Task: estimate the DFT-PBEsol result for rhombohedral Ba2InBiO6 in R-3, No. 148 (remark: doubtful).
Answer: static dielectric constant 25

Task: estimate the DFT-PBEsol result for orthorhombic Hf2Mo in Cmcm, No. 63 ([010] axis strained uniaxially by +1%).
Answer: lowest optical phonon at the zone centre (negative if imaginary) 72.55 cm⁻¹

Task: estimate the HISS result for Mg5Sc3 in I4/mmm.
Answer: density of states within about 0.2 eV of the Fermi level 0.603 states/eV per atom

Q: What does DFT-PBEsol give for Ti2Ag5Au in Cmmm?
A: The net magnetic moment is 0.1 μB/atom.

Task: estimate the GW (G0W0@r2SCAN) result for hexagonal BaBr2 in P-62m (+1.5% uniaxial strain along [1-100]).
Answer: calculated smallest direct gap 6.039 eV

Task: estimate the DFT (r2SCAN) result for tetragonal MgScTa in I4mm, No. 107.
Answer: density 6.631 g/cm³, mean distance to the nearest neighbour 2.928 Å, lattice constant a 2.928 Å, lattice constant c 14.62 Å and mean distance from the Ta site to its 12 nearest neighbours 3.038 Å

Q: What does optPBE-vdW give for tetragonal CaPbF4 in P4/mmm, No. 123?
A: The volume is 16 Å³/atom.

Task: estimate the DFT-PBEsol result for rhombohedral Ca2In4SO7 in R3m, No. 160.
Answer: lowest optical phonon at the zone centre (negative if imaginary) 79.53 cm⁻¹, mean electronic relative permittivity 4.570 and long-wavelength refractive index (mean over directions) 2.138